Calculated properties

| Crystal | Case | Theory | Remark | Result |
|---|---|---|---|---|
| 3C-SiC (F-43m) containing 1.5×10²¹ cm⁻³ of substitutional P_Si (3.12% of the Si sublattice) | periodic array of neutral dopants, at the undoped r2SCAN lattice, no spin-orbit coupling | TASK on r2SCAN geometries | the same calculation in HSE06 missed its lab check | Fermi level with the valence band maximum set to zero 2.623 eV; electron optical mass 0.352 m0; bare free-carrier plasmon energy 2.43 eV |
| GaAs (F-43m) with Te on 6.25% of the As sites (1.4×10²¹ cm⁻³) | periodic array of neutral dopants, at the undoped r2SCAN lattice, no spin-orbit coupling | DFT-r2SCAN | the same calculation in HSE06 missed its lab check; the sampled k-points may miss some valleys | Fermi level with the valence band maximum set to zero 1.810 eV; increase in the optical gap ΔEg,opt 0.968 eV; electron optical mass 0.236 m0; bare free-carrier plasmon energy 2.83 eV |
| Sn-doped InAs (F-43m, 6.6×10²⁰ cm⁻³, 3.7% of In sites substituted) | periodic array of neutral dopants, at the undoped r2SCAN+rVV10 lattice, no spin-orbit coupling | TASK on r2SCAN geometries | the same calculation in HSE06 missed its lab check; the band is ill-defined at some k-points; the Fermi level is uncertain; the sampled k-points may miss some valleys | Fermi level with the valence band maximum set to zero 1.887 eV; increase in the optical gap ΔEg,opt 1.351 eV |
| SnO2 (P42/mnm) doped on the O site at an atomic ratio H/(H + O) = 1.04% (5.7×10²⁰ cm⁻³) | periodic array of neutral dopants, at the undoped r2SCAN lattice, no spin-orbit coupling | LAK on r2SCAN geometries | the same calculation in HSE06 missed its lab check | Fermi level with the valence band maximum set to zero 3.064 eV; increase in the optical gap ΔEg,opt 1.008 eV; electron optical mass 0.394 m0; bare free-carrier plasmon energy 1.42 eV |
| S-doped GaAs (F-43m, 6.25% of As sites substituted, 1.4×10²¹ cm⁻³) | periodic array of neutral dopants, at the undoped r2SCAN lattice, no spin-orbit coupling | DFT-r2SCAN | the same calculation in HSE06 missed its lab check; the Fermi level is uncertain; the sampled k-points may miss some valleys | Fermi level with the valence band maximum set to zero 1.788 eV; increase in the optical gap ΔEg,opt 0.947 eV |
| SiGe (F-43m) with Bi on 0.926% of the Si sites (2.2×10²⁰ cm⁻³) | ordered alloy, periodic array of neutral dopants, at the undoped r2SCAN lattice, no spin-orbit coupling | DFT-r2SCAN | the same calculation in HSE06 missed its lab check; the Fermi level is uncertain | Fermi level with the valence band maximum set to zero 0.868 eV |
| 3C-SiC (F-43m) containing 1.8×10²¹ cm⁻³ of substitutional P_Si (3.7% of the Si sublattice) | periodic array of neutral dopants, at the undoped r2SCAN lattice, no spin-orbit coupling | LAK on r2SCAN geometries | the same calculation in HSE06 missed its lab check | Fermi level with the valence band maximum set to zero 2.752 eV; electron optical mass 0.390 m0; bare free-carrier plasmon energy 2.52 eV |
| indium-doped P6₃mc ZnO with 2.08% substitution on the zinc sublattice (8.8×10²⁰ dopant atoms/cm³) | periodic array of neutral dopants, at the undoped r2SCAN lattice, no spin-orbit coupling | TASK on r2SCAN geometries | the same calculation in HSE06 missed its lab check | Fermi level with the valence band maximum set to zero 2.874 eV; increase in the optical gap ΔEg,opt 0.926 eV; electron optical mass 0.439 m0; bare free-carrier plasmon energy 1.66 eV |
| selenium-doped P6₃mc GaN with 1.39% substitution on the nitrogen sublattice (6.1×10²⁰ dopant atoms/cm³) | periodic array of neutral dopants, at the undoped r2SCAN lattice, no spin-orbit coupling | DFT-r2SCAN | the same calculation in HSE06 missed its lab check | Fermi level with the valence band maximum set to zero 3.282 eV; increase in the optical gap ΔEg,opt 1.076 eV; electron optical mass 0.373 m0; bare free-carrier plasmon energy 1.50 eV |
| 3C-SiC (F-43m) containing 1.8×10²¹ cm⁻³ of substitutional As_Si (3.7% of the Si sublattice) | periodic array of neutral dopants, at the undoped r2SCAN lattice, no spin-orbit coupling | TASK on r2SCAN geometries | the same calculation in HSE06 missed its lab check | Fermi level with the valence band maximum set to zero 2.697 eV; electron optical mass 0.360 m0; bare free-carrier plasmon energy 2.62 eV |
| SiGe (F-43m) with Bi on 0.926% of the Ge sites (2.2×10²⁰ cm⁻³) | ordered alloy, periodic array of neutral dopants, at the undoped r2SCAN lattice, no spin-orbit coupling | DFT-r2SCAN | the same calculation in HSE06 missed its lab check | Fermi level with the valence band maximum set to zero 0.858 eV; electron optical mass 0.352 m0; bare free-carrier plasmon energy 0.922 eV |
| S-doped InP (F-43m, 6.25% of P sites substituted, 1.2×10²¹ cm⁻³) | periodic array of neutral dopants, at the undoped r2SCAN+rVV10 lattice, no spin-orbit coupling | DFT-r2SCAN | the same calculation in HSE06 missed its lab check; the sampled k-points may miss some valleys | Fermi level with the valence band maximum set to zero 2.037 eV; increase in the optical gap ΔEg,opt 1.055 eV; electron optical mass 0.300 m0; bare free-carrier plasmon energy 2.37 eV |
| InGaZnO4:Lu (R3m, 25% substitution on the Zn site, [Lu] = 3.1×10²¹ cm⁻³) | crystal with Ga and Zn in separate layers, periodic array of neutral dopants, at the undoped r2SCAN lattice, no spin-orbit coupling | TASK on r2SCAN geometries | the same calculation in HSE06 missed its lab check | Fermi level with the valence band maximum set to zero 4.967 eV; increase in the optical gap ΔEg,opt 2.304 eV; electron optical mass 0.649 m0; bare free-carrier plasmon energy 2.55 eV |
| InGaZnO4:Sn (R3m, 11.1% substitution on the In site, [Sn] = 1.4×10²¹ cm⁻³) | crystal with Ga and Zn in separate layers, periodic array of neutral dopants, at the undoped r2SCAN lattice, no spin-orbit coupling | LAK on r2SCAN geometries | the same calculation in HSE06 missed its lab check | Fermi level with the valence band maximum set to zero 3.154 eV; increase in the optical gap ΔEg,opt 1.187 eV; electron optical mass 0.470 m0; bare free-carrier plasmon energy 2.00 eV |
| 3C-SiC (F-43m) with Sb on 6.25% of the Si sites (3.0×10²¹ cm⁻³) | periodic array of neutral dopants, at the undoped r2SCAN lattice, no spin-orbit coupling | DFT-r2SCAN | the same calculation in HSE06 missed its lab check | Fermi level with the valence band maximum set to zero 2.624 eV; electron optical mass 0.418 m0; bare free-carrier plasmon energy 3.16 eV |
| 3C-SiC (F-43m) containing 1.5×10²¹ cm⁻³ of substitutional P_C (3.12% of the C sublattice) | periodic array of neutral dopants, at the undoped r2SCAN lattice, no spin-orbit coupling | TASK on r2SCAN geometries | the same calculation in HSE06 missed its lab check | Fermi level with the valence band maximum set to zero 2.500 eV; electron optical mass 0.347 m0; bare free-carrier plasmon energy 2.45 eV |
| InGaZnO4 (R3m) with Al on 4% of the Zn sites (4.9×10²⁰ cm⁻³) | crystal with Ga and Zn in separate layers, periodic array of neutral dopants, at the undoped r2SCAN lattice, no spin-orbit coupling | TASK on r2SCAN geometries | the same calculation in HSE06 missed its lab check | Fermi level with the valence band maximum set to zero 3.376 eV; increase in the optical gap ΔEg,opt 0.714 eV; electron optical mass 0.370 m0; bare free-carrier plasmon energy 1.35 eV |
| bismuth-doped Si3Ge (P-4m2) with [Bi_Si] = 1.5×10²¹ cm⁻³ (4.17% of that sublattice) | ordered alloy, periodic array of neutral dopants, site beside 2 Si and 2 Ge, at the undoped r2SCAN lattice, site symmetry mm2, no spin-orbit coupling | DFT-r2SCAN | the same calculation in HSE06 missed its lab check; another form is close in energy, and other methods may prefer it; the sampled k-points may miss some valleys | Fermi level with the valence band maximum set to zero 0.996 eV; electron optical mass 0.473 m0; bare free-carrier plasmon energy 2.10 eV |
| SnO2:Ta (P42/mnm, 6.25% of the Sn sublattice, [Ta] = 1.7×10²¹ cm⁻³) | periodic array of neutral dopants, at the undoped r2SCAN lattice, no spin-orbit coupling | TASK on r2SCAN geometries | the same calculation in HSE06 missed its lab check; the band is ill-defined, so it's taken as rigid; the Fermi level is uncertain; dopant states pin the Fermi level, so the carrier count is an estimate | Fermi level with the valence band maximum set to zero 4.098 eV; increase in the optical gap ΔEg,opt 1.646 eV |
| R3m InGaZnO4 with Sn substituted for 6.25% of the Ga atoms (7.7×10²⁰ cm⁻³) | crystal with Ga and Zn in separate layers, periodic array of neutral dopants, at the undoped r2SCAN lattice, no spin-orbit coupling | TASK on r2SCAN geometries | the same calculation in HSE06 missed its lab check | Fermi level with the valence band maximum set to zero 3.399 eV; increase in the optical gap ΔEg,opt 0.731 eV; electron optical mass 0.402 m0; bare free-carrier plasmon energy 1.62 eV |
| β-Ga2O3:Nb (C2/m) with [Nb] = 3.2×10²¹ cm⁻³ (8.33% of the Ga sites) | periodic array of neutral dopants, site beside 6 O, at the undoped r2SCAN lattice, site symmetry m, no spin-orbit coupling | DFT-r2SCAN | the same calculation in HSE06 missed its lab check; dopant states pin the Fermi level, so the carrier count is an estimate | Fermi level with the valence band maximum set to zero 3.995 eV; increase in the optical gap ΔEg,opt 1.029 eV |
| In2O3 (Ia-3) with Nb on 3.12% of the In sites (9.5×10²⁰ cm⁻³) | periodic array of neutral dopants, site beside 6 O, at the undoped r2SCAN lattice, site symmetry 2, no spin-orbit coupling | DFT-r2SCAN | the same calculation in HSE06 missed its lab check; another form is close in energy, and other methods may prefer it | Fermi level with the valence band maximum set to zero 3.269 eV; increase in the optical gap ΔEg,opt 1.647 eV |
| S-doped InAs (F-43m, 2.8×10²⁰ cm⁻³, 1.56% of As sites substituted) | periodic array of neutral dopants, at the undoped r2SCAN+rVV10 lattice, no spin-orbit coupling | LAK on r2SCAN geometries | the same calculation in HSE06 missed its lab check; the sampled k-points may miss some valleys | Fermi level with the valence band maximum set to zero 1.637 eV; increase in the optical gap ΔEg,opt 1.129 eV; electron optical mass 0.251 m0; bare free-carrier plasmon energy 1.23 eV |
| InGaZnO4:Ta (R3m, 25% substitution on the In site, [Ta] = 3.1×10²¹ cm⁻³) | crystal with Ga and Zn in separate layers, periodic array of neutral dopants, at the undoped r2SCAN lattice, no spin-orbit coupling | TASK on r2SCAN geometries | the same calculation in HSE06 missed its lab check; the band is ill-defined, so it's taken as rigid; the Fermi level is uncertain; dopant states pin the Fermi level, so the carrier count is an estimate | Fermi level with the valence band maximum set to zero 4.286 eV; increase in the optical gap ΔEg,opt 1.623 eV |